Computed values

HSE06 on r2SCAN geometries gives an In atom (bonded to 5 O; to 6 O without the defect; 2.31 Å from the defect) at an O vacancy (charge +2; the missing O was bonded to 2 In, 1 Ga and 1 Zn; nearest metals Zn at 1.9 Å, Ga at 2.0 Å, In at 2.3 Å, In at 3.1 Å and In at 3.6 Å) in amorphous InGaZnO<sub>4</sub> with a low mass density of 5.24 g cm⁻³ (remark: such values missed their lab check, which had only other elements; a learned potential made the glass; includes a lasting rearrangement of the glass) a ¹¹⁵In NMR quadrupolar coupling parameter C_Q of 301 MHz.